With rev-vdW-DF2, we obtain for rhombohedral LaAgAl<sub>4</sub>Ge<sub>2</sub> in R-3m a mean density of states in a window of roughly ±0.4 eV centred on E<sub>F</sub> of 0.260 states/eV per atom. Calculations on a Pb-for-Ru substitution (Pb<sub>Ru</sub>) (site 1 of 2) in orthorhombic Ru<sub>2</sub>Si in Pnma (12.5% Pb-doped) with PBEsol yield a mean density of states in a window of roughly ±0.4 eV centred on E<sub>F</sub> of 0.666 states/eV per atom. With r2SCAN+SOC, we obtain for orthorhombic ZnTa<sub>2</sub>SO<sub>5</sub> in Amm2 (two solute atoms near each other) an energy of the pair relative to the two isolated defects of -0.885 eV. With rev-vdW-DF2, we obtain for a neutral vacant Mo site (Va<sub>Mo</sub>) (site 1 of 2) in trigonal NbW<sub>3</sub>Mo<sub>2</sub>C<sub>3</sub> in P3m1 (36 atoms per supercell, pure elements as reference) (remark: doubtful: it includes the strain energy of another functional's geometry) an E<sub>form</sub> of 3.83 eV.